Calculated properties

Formula; Space group; System; Functional; Remark; Result
BaMgTe2; R-3m; -; DFT (PBEsol); -; enthalpy of formation -1.24 eV/atom
ordered Ba0.5Ca0.5WO4; I-4; -; WC; -; cell volume per atom 14.7 Å³ per atom
Ti2W2Ru; I4/mmm; -; DFT (PBEsol); without LO-TO splitting; highest phonon wavenumber at q = 0 (without LO–TO splitting) 341 cm-1
Al6WO12; R-3; -; DFT (r2SCAN); -; cell volume per atom 9.0 Å³ per atom
MnNi5; P-6m2; -; hybrid DFT (HSE06); -; cell volume per atom 12.1 Å³ per atom
BiTeF; P63mc; -; DFT (PBEsol); -; low-frequency dielectric constant 32.0
ZnBeAsH; P3m1; -; DFT (r2SCAN); -; cell volume per atom 13.0 Å³ per atom
ordered Cs0.5K0.5H; R3m; using the CsRbH2 cell parameters; DFT (r2SCAN); -; "avg. NN distance rNN 3.026 Å; ⟨dNN⟩ (K site, 6-fold coordination) 2.980 Å"
Nb5VSn2; P-4m2; -; PET-OMAD-S (machine-learned potential); -; enthalpy of formation -0.17 eV/atom
Ga5AlN6; Pmm2; -; DFT (PBEsol); without LO-TO splitting; highest phonon wavenumber at q = 0 (without LO–TO splitting) 732 cm-1
GaBrI2; C2/m; at 1.5 GPa; rVV10; -; calculated Eg^dir 1.748 eV
Y2BiSbS6; Pm; -; DFT (PBEsol); -; cell volume per atom 22.8 Å³ per atom
VTa5Pt2; P-4m2; -; WC; doubtful: it includes the strain energy of another functional's geometry; enthalpy of formation -0.39 eV/atom
Pb3ZnS2Se2; R3m; -; HISS; -; "calculated Eg^dir 1.519 eV; directionally averaged hole effective mass (harmonic mean) 0.877 m_e"
ordered CdSe0.25Te0.75; Amm2; -; DFT (r2SCAN); -; "unit-cell edge length a 4.566 Å; b lattice parameter 9.130 Å; c-axis length 12.89 Å; theoretical density 5.633 g cm⁻³; avg. NN distance rNN 2.751 Å"
GaSb (gallium antimonide); -; biaxially strained by -1.5% in the (110) plane; hybrid DFT (HSE06); -; cell volume per atom 28.3 Å³ per atom